First-principles data

Q: What does r²SCAN+rVV10 give for the reaction O-Co(iPr-amd)* + H2O + H2O → O-Co(OH)* + HiPr-amd + H2O (co-reactant's ligand exchange; following O-H* + Co(iPr-amd)2 → O-Co(iPr-amd)* + HiPr-amd; the grafted Co is bonded to one O and one OH of the surface; iPr-amd = N,N'-diisopropylacetamidinato) on α-cristobalite SiO2(101) with 4.9 Q3 silanols (single Si-OH) per nm² (1.63 nm² simulation cell) (remark: not checked against measurements; the reference surface isn't in its lowest form; the reference surface relaxed to a lower form)?
A: The co-adsorption energy of both molecules before reaction, negative if bound is -1.40 eV, the energy of the separated products relative to the separated reactants is 0.95 eV, the energy change from separated reactants to products still adsorbed on the surface is -1.45 eV and the ΔE_des for release of both gas-phase products is 2.40 eV.

Q: What does one-shot HSE06 on r²SCAN+rVV10 orbitals and geometries give for a substrate-free HfO2 film 2 cation layers thick, cut parallel to the (110) plane of the tetragonal P42/nmc crystal (hkl for a 3.6 × 3.6 × 5.2 Å cell, adsorbate-free, in-plane cell optimized, areas quoted as cleaved) (remark: not checked against measurements; the film left that phase as it relaxed, and what it became depends on the search)?
A: The slab energy in excess of the bulk crystal divided by the total area of both surfaces is 0.573 J m-2 and the relative energy ΔE referenced to monoclinic P21/c bulk is 620.5 meV per cation.